First-principles data

amorphous SiO₂ with 4.1 OH/nm², reaction O-H* + CoCp2 → O-Co(C5H5)* + CpH (CoCp2 = bis(cyclopentadienyl)cobalt) at a full inhibitor layer of (dimethylamino)trimethylsilane (bound by SiMe3(NMe2) + H* → SiC3H9* + C2H7N; 2.8 per nm²), less one molecule per cell,, 1.45 nm² supercell, gas pressure 10 Pa; transition-state theory on HSE06-D3(BJ)//r2SCAN+rVV10 (remark: not checked against measurements; its electronic state is in doubt; one patch of a glass that a learned potential made; the slab has a lower form; with estimated vibrations); log10 of the net rate per site in s⁻¹, ignoring competing reactions (150 °C): -11.4; log10 of the net rate per site in s⁻¹, ignoring competing reactions (250 °C): -9.5; log10 of the net rate per site in s⁻¹, ignoring competing reactions (350 °C): -8.2